DFT results

HSE06-D3(BJ) on r2SCAN+rVV10 geometries predicts that a HfS₂-supported HfSSe layer (Se-Hf-S upward) in AbC AcB registry (stacking order: bottom → top, anions: uppercase, in-plane lattices: strained to match) (remark: not checked against measurements) has a ΔV (top vacuum − bottom vacuum) of 57.7 mV.